| Formula | Space group | Case | Method | Remark | Result |
|---|---|---|---|---|---|
| rhombohedral B6Ba2CdO12 | R-3 | holes | r2SCAN+SOC | - | thermoelectric power (TEP) at 900 K with doping of 1e+18 per cubic centimetre 811 μV/K; thermoelectric power (TEP) at 900 K with doping of 1e+19 per cubic centimetre 613 μV/K; thermoelectric power (TEP) at 900 K with doping of 1e+20 per cubic centimetre 414 μV/K; thermoelectric power (TEP) at 900 K with doping of 1e+21 per cubic centimetre 215 μV/K |
| LuScO3 | P63/mmc | electrons | r2SCAN+SOC | - | thermoelectric power (TEP) at 900 K with doping of 1e+18 per cubic centimetre -726 μV/K; thermoelectric power (TEP) at 900 K with doping of 1e+19 per cubic centimetre -528 μV/K; thermoelectric power (TEP) at 900 K with doping of 1e+20 per cubic centimetre -329 μV/K; thermoelectric power (TEP) at 900 K with doping of 1e+21 per cubic centimetre -134 μV/K |
| orthorhombic ordered Cd0.5Zn0.5S | Pna2_1 | electrons | HSE06+SOC | - | thermoelectric power (TEP) at 900 K with doping of 1e+18 per cubic centimetre -426 μV/K; thermoelectric power (TEP) at 900 K with doping of 1e+19 per cubic centimetre -235 μV/K; thermoelectric power (TEP) at 900 K with doping of 1e+20 per cubic centimetre -85 μV/K |
| Sr3W2O9 | R-3c | electrons | HSE06+SOC | The electrons are so heavy that they may hop rather than move in bands, which the calculation assumes | thermoelectric power (TEP) at 900 K with doping of 1e+18 per cubic centimetre -820 μV/K; thermoelectric power (TEP) at 900 K with doping of 1e+19 per cubic centimetre -622 μV/K; thermoelectric power (TEP) at 900 K with doping of 1e+20 per cubic centimetre -423 μV/K; thermoelectric power (TEP) at 900 K with doping of 1e+21 per cubic centimetre -224 μV/K |
| B32 InNa | - | electrons | HSE06+SOC | - | thermoelectric power (TEP) at 900 K with doping of 1e+18 per cubic centimetre -34 μV/K; thermoelectric power (TEP) at 900 K with doping of 1e+19 per cubic centimetre -35 μV/K; thermoelectric power (TEP) at 900 K with doping of 1e+20 per cubic centimetre -37 μV/K; thermoelectric power (TEP) at 900 K with doping of 1e+21 per cubic centimetre -50 μV/K |
| monoclinic O8RbV3 | P2_1/m | electrons | HSE06+SOC | - | thermoelectric power (TEP) at 900 K with doping of 1e+18 per cubic centimetre -734 μV/K; thermoelectric power (TEP) at 900 K with doping of 1e+19 per cubic centimetre -535 μV/K; thermoelectric power (TEP) at 900 K with doping of 1e+20 per cubic centimetre -337 μV/K; thermoelectric power (TEP) at 900 K with doping of 1e+21 per cubic centimetre -139 μV/K |
| cubic perovskite O3SrTi | - | electrons | HSE06+SOC | - | thermoelectric power (TEP) at 900 K with doping of 1e+18 per cubic centimetre -746 μV/K; thermoelectric power (TEP) at 900 K with doping of 1e+19 per cubic centimetre -548 μV/K; thermoelectric power (TEP) at 900 K with doping of 1e+20 per cubic centimetre -351 μV/K; thermoelectric power (TEP) at 900 K with doping of 1e+21 per cubic centimetre -166 μV/K |
| SrZrO3 | Pnma | electrons | r2SCAN+SOC | - | thermoelectric power (TEP) at 900 K with doping of 1e+18 per cubic centimetre -723 μV/K; thermoelectric power (TEP) at 900 K with doping of 1e+19 per cubic centimetre -525 μV/K; thermoelectric power (TEP) at 900 K with doping of 1e+20 per cubic centimetre -331 μV/K; thermoelectric power (TEP) at 900 K with doping of 1e+21 per cubic centimetre -158 μV/K |
| cubic BaPtSi | P2_13 | electrons | r2SCAN+SOC | The undoped crystal's own electrons and holes change the coefficient by 10 μV/K or more up to 10²¹ per cm³ at 300 K, up to 10²¹ at 600 K and up to 10²¹ at 900 K, and the second set's often at heavier doping and lower temperature too. Those values, of which some even have their sign reversed, hang on the overlap, and on giving electrons and holes the same relaxation time. HSE06 gives these bands no gap | thermoelectric power (TEP) at 900 K with doping of 1e+18 per cubic centimetre 14 μV/K; thermoelectric power (TEP) at 900 K with doping of 1e+19 per cubic centimetre 14 μV/K; thermoelectric power (TEP) at 900 K with doping of 1e+20 per cubic centimetre 14 μV/K; thermoelectric power (TEP) at 900 K with doping of 1e+21 per cubic centimetre 8 μV/K |
| triclinic BaCu2S3SeSn | P1 | holes | HSE06+SOC | - | thermoelectric power (TEP) at 900 K with doping of 1e+18 per cubic centimetre 731 μV/K; thermoelectric power (TEP) at 900 K with doping of 1e+19 per cubic centimetre 533 μV/K; thermoelectric power (TEP) at 900 K with doping of 1e+20 per cubic centimetre 339 μV/K; thermoelectric power (TEP) at 900 K with doping of 1e+21 per cubic centimetre 166 μV/K |
| orthorhombic F3Y | - | electrons | HSE06+SOC | - | thermoelectric power (TEP) at 900 K with doping of 1e+18 per cubic centimetre -829 μV/K; thermoelectric power (TEP) at 900 K with doping of 1e+19 per cubic centimetre -630 μV/K; thermoelectric power (TEP) at 900 K with doping of 1e+20 per cubic centimetre -432 μV/K; thermoelectric power (TEP) at 900 K with doping of 1e+21 per cubic centimetre -234 μV/K |
| Pb2O(SO4) | C2/m | electrons | HSE06+SOC | - | thermoelectric power (TEP) at 900 K with doping of 1e+18 per cubic centimetre -606 μV/K; thermoelectric power (TEP) at 900 K with doping of 1e+19 per cubic centimetre -409 μV/K; thermoelectric power (TEP) at 900 K with doping of 1e+20 per cubic centimetre -219 μV/K; thermoelectric power (TEP) at 900 K with doping of 1e+21 per cubic centimetre -73 μV/K |
| Ba3Sr4O7 | Immm | electrons | HSE06+SOC | - | thermoelectric power (TEP) at 900 K with doping of 1e+18 per cubic centimetre -649 μV/K; thermoelectric power (TEP) at 900 K with doping of 1e+19 per cubic centimetre -451 μV/K; thermoelectric power (TEP) at 900 K with doping of 1e+20 per cubic centimetre -257 μV/K; thermoelectric power (TEP) at 900 K with doping of 1e+21 per cubic centimetre -96 μV/K |
| alpha-SSn | - | holes | HSE06+SOC | - | thermoelectric power (TEP) at 900 K with doping of 1e+18 per cubic centimetre 301 μV/K; thermoelectric power (TEP) at 900 K with doping of 1e+19 per cubic centimetre 363 μV/K; thermoelectric power (TEP) at 900 K with doping of 1e+20 per cubic centimetre 187 μV/K; thermoelectric power (TEP) at 900 K with doping of 1e+21 per cubic centimetre 60 μV/K |
| tetragonal Cl4Cs2Yb | I4/mmm | electrons | r2SCAN+SOC | The undoped crystal's own electrons and holes change the coefficient by 10 μV/K or more up to 10¹⁹ per cm³ at 600 K and up to 10²⁰ at 900 K, and the second set's often at heavier doping and lower temperature too. Those values hang on the gap, and on giving electrons and holes the same relaxation time. r2SCAN usually makes a gap too narrow. HSE06 gives these bands a gap of 2.19 eV | thermoelectric power (TEP) at 900 K with doping of 1e+18 per cubic centimetre -193 μV/K; thermoelectric power (TEP) at 900 K with doping of 1e+19 per cubic centimetre -190 μV/K; thermoelectric power (TEP) at 900 K with doping of 1e+20 per cubic centimetre -162 μV/K; thermoelectric power (TEP) at 900 K with doping of 1e+21 per cubic centimetre -72 μV/K |
| tetragonal ordered CuIn0.5Al0.5Se2 | I-42m | holes | HSE06+SOC | - | thermoelectric power (TEP) at 900 K with doping of 1e+18 per cubic centimetre 708 μV/K; thermoelectric power (TEP) at 900 K with doping of 1e+19 per cubic centimetre 515 μV/K; thermoelectric power (TEP) at 900 K with doping of 1e+20 per cubic centimetre 322 μV/K; thermoelectric power (TEP) at 900 K with doping of 1e+21 per cubic centimetre 157 μV/K |
| monoclinic Al(OH)2Cl·2H2O | C2/c | holes | r2SCAN+SOC | The holes are so heavy that they may hop rather than move in bands, which the calculation assumes | thermoelectric power (TEP) at 900 K with doping of 1e+18 per cubic centimetre 852 μV/K; thermoelectric power (TEP) at 900 K with doping of 1e+19 per cubic centimetre 654 μV/K; thermoelectric power (TEP) at 900 K with doping of 1e+20 per cubic centimetre 455 μV/K; thermoelectric power (TEP) at 900 K with doping of 1e+21 per cubic centimetre 255 μV/K |
| tetragonal Bi3O2S3 | I4/mmm | electrons | r2SCAN+SOC | The undoped crystal's own electrons and holes change the coefficient by 10 μV/K or more up to 10¹⁹ per cm³ at 300 K, up to 10¹⁹ at 600 K and up to 10²⁰ at 900 K, and the second set's often at heavier doping and lower temperature too. Those values hang on the gap, and on giving electrons and holes the same relaxation time. r2SCAN usually makes a gap too narrow. HSE06 gives these bands a gap of 0.36 eV | thermoelectric power (TEP) at 900 K with doping of 1e+18 per cubic centimetre -81 μV/K; thermoelectric power (TEP) at 900 K with doping of 1e+19 per cubic centimetre -85 μV/K; thermoelectric power (TEP) at 900 K with doping of 1e+20 per cubic centimetre -105 μV/K |
| rhombohedral Nb3O6Zr | R-3 | electrons | r2SCAN+SOC | The undoped crystal's own electrons and holes change the coefficient by 10 μV/K or more up to 10¹⁸ per cm³ at 900 K, and the second set's often at heavier doping and lower temperature too. Those values hang on the gap, and on giving electrons and holes the same relaxation time. r2SCAN usually makes a gap too narrow. HSE06 gives these bands a gap of 1.93 eV | thermoelectric power (TEP) at 900 K with doping of 1e+18 per cubic centimetre -377 μV/K; thermoelectric power (TEP) at 900 K with doping of 1e+19 per cubic centimetre -562 μV/K; thermoelectric power (TEP) at 900 K with doping of 1e+20 per cubic centimetre -370 μV/K; thermoelectric power (TEP) at 900 K with doping of 1e+21 per cubic centimetre -162 μV/K |
| 1T-ZrSe2 | P-3m1 | electrons | HSE06+SOC | - | thermoelectric power (TEP) at 900 K with doping of 1e+18 per cubic centimetre -250 μV/K; thermoelectric power (TEP) at 900 K with doping of 1e+19 per cubic centimetre -513 μV/K; thermoelectric power (TEP) at 900 K with doping of 1e+20 per cubic centimetre -336 μV/K; thermoelectric power (TEP) at 900 K with doping of 1e+21 per cubic centimetre -157 μV/K |
| rhombohedral ordered Cs0.5K0.5ClO4 | R-3m | holes | r2SCAN+SOC | The holes are so heavy that they may hop rather than move in bands, which the calculation assumes | thermoelectric power (TEP) at 900 K with doping of 1e+18 per cubic centimetre 918 μV/K; thermoelectric power (TEP) at 900 K with doping of 1e+19 per cubic centimetre 719 μV/K; thermoelectric power (TEP) at 900 K with doping of 1e+20 per cubic centimetre 521 μV/K; thermoelectric power (TEP) at 900 K with doping of 1e+21 per cubic centimetre 322 μV/K |
| Ag5VS4F2 | Amm2 | holes | HSE06+SOC | - | thermoelectric power (TEP) at 900 K with doping of 1e+18 per cubic centimetre 609 μV/K; thermoelectric power (TEP) at 900 K with doping of 1e+19 per cubic centimetre 545 μV/K; thermoelectric power (TEP) at 900 K with doping of 1e+20 per cubic centimetre 350 μV/K; thermoelectric power (TEP) at 900 K with doping of 1e+21 per cubic centimetre 163 μV/K |
| tetragonal C24H20BRb | I-42m | electrons | HSE06+SOC | - | thermoelectric power (TEP) at 900 K with doping of 1e+18 per cubic centimetre -733 μV/K; thermoelectric power (TEP) at 900 K with doping of 1e+19 per cubic centimetre -534 μV/K; thermoelectric power (TEP) at 900 K with doping of 1e+20 per cubic centimetre -336 μV/K; thermoelectric power (TEP) at 900 K with doping of 1e+21 per cubic centimetre -140 μV/K |
| Cd5OS4 | I-4m2 | electrons | HSE06+SOC | - | thermoelectric power (TEP) at 900 K with doping of 1e+18 per cubic centimetre -414 μV/K; thermoelectric power (TEP) at 900 K with doping of 1e+19 per cubic centimetre -224 μV/K; thermoelectric power (TEP) at 900 K with doping of 1e+20 per cubic centimetre -78 μV/K |
| orthorhombic Ge2Mg6Si | Immm | electrons | HSE06+SOC | - | thermoelectric power (TEP) at 900 K with doping of 1e+18 per cubic centimetre -84 μV/K; thermoelectric power (TEP) at 900 K with doping of 1e+19 per cubic centimetre -275 μV/K; thermoelectric power (TEP) at 900 K with doping of 1e+20 per cubic centimetre -213 μV/K; thermoelectric power (TEP) at 900 K with doping of 1e+21 per cubic centimetre -95 μV/K |
| trigonal As2CaZn2 | P-3m1 | holes | HSE06+SOC | - | thermoelectric power (TEP) at 900 K with doping of 1e+18 per cubic centimetre 561 μV/K; thermoelectric power (TEP) at 900 K with doping of 1e+19 per cubic centimetre 370 μV/K; thermoelectric power (TEP) at 900 K with doping of 1e+20 per cubic centimetre 193 μV/K; thermoelectric power (TEP) at 900 K with doping of 1e+21 per cubic centimetre 80 μV/K |
| orthorhombic C2H6KN4O4P | Fdd2 | electrons | HSE06+SOC | The electrons are so heavy that they may hop rather than move in bands, which the calculation assumes | thermoelectric power (TEP) at 900 K with doping of 1e+18 per cubic centimetre -850 μV/K; thermoelectric power (TEP) at 900 K with doping of 1e+19 per cubic centimetre -652 μV/K; thermoelectric power (TEP) at 900 K with doping of 1e+20 per cubic centimetre -454 μV/K; thermoelectric power (TEP) at 900 K with doping of 1e+21 per cubic centimetre -253 μV/K |
| Cs2KBiF6 | Fm-3m | electrons | HSE06+SOC | The electrons are so heavy that they may hop rather than move in bands, which the calculation assumes | thermoelectric power (TEP) at 900 K with doping of 1e+18 per cubic centimetre -784 μV/K; thermoelectric power (TEP) at 900 K with doping of 1e+19 per cubic centimetre -586 μV/K; thermoelectric power (TEP) at 900 K with doping of 1e+20 per cubic centimetre -386 μV/K; thermoelectric power (TEP) at 900 K with doping of 1e+21 per cubic centimetre -180 μV/K |
| monoclinic ordered SnSe0.25S0.75 | Pm | holes | r2SCAN+SOC | The undoped crystal's own electrons and holes change the coefficient by 10 μV/K or more up to 10¹⁸ per cm³ at 900 K, and the second set's often at heavier doping and lower temperature too. Those values hang on the gap, and on giving electrons and holes the same relaxation time. r2SCAN usually makes a gap too narrow. HSE06 gives these bands a gap of 0.99 eV | thermoelectric power (TEP) at 900 K with doping of 1e+18 per cubic centimetre 382 μV/K; thermoelectric power (TEP) at 900 K with doping of 1e+19 per cubic centimetre 400 μV/K; thermoelectric power (TEP) at 900 K with doping of 1e+20 per cubic centimetre 211 μV/K; thermoelectric power (TEP) at 900 K with doping of 1e+21 per cubic centimetre 98 μV/K |
| orthorhombic BaIn2Te4 | Cccm | holes | HSE06+SOC | - | thermoelectric power (TEP) at 900 K with doping of 1e+18 per cubic centimetre 664 μV/K; thermoelectric power (TEP) at 900 K with doping of 1e+19 per cubic centimetre 467 μV/K; thermoelectric power (TEP) at 900 K with doping of 1e+20 per cubic centimetre 273 μV/K; thermoelectric power (TEP) at 900 K with doping of 1e+21 per cubic centimetre 105 μV/K |
| Ba10(PO4)6S | P-3 | holes | r2SCAN+SOC | The holes are so heavy that they may hop rather than move in bands, which the calculation assumes | thermoelectric power (TEP) at 900 K with doping of 1e+18 per cubic centimetre 743 μV/K; thermoelectric power (TEP) at 900 K with doping of 1e+19 per cubic centimetre 544 μV/K; thermoelectric power (TEP) at 900 K with doping of 1e+20 per cubic centimetre 345 μV/K; thermoelectric power (TEP) at 900 K with doping of 1e+21 per cubic centimetre 133 μV/K |
| inverse perovskite Ca3OSn | - | holes | r2SCAN+SOC | The undoped crystal's own electrons and holes change the coefficient by 10 μV/K or more up to 10¹⁸ per cm³ at 300 K, up to 10¹⁹ at 600 K and up to 10¹⁹ at 900 K, and the second set's often at heavier doping and lower temperature too. Those values hang on the gap, and on giving electrons and holes the same relaxation time. r2SCAN usually makes a gap too narrow. HSE06 gives these bands a gap of 0.23 eV | thermoelectric power (TEP) at 900 K with doping of 1e+18 per cubic centimetre 9 μV/K; thermoelectric power (TEP) at 900 K with doping of 1e+19 per cubic centimetre 61 μV/K; thermoelectric power (TEP) at 900 K with doping of 1e+20 per cubic centimetre 126 μV/K |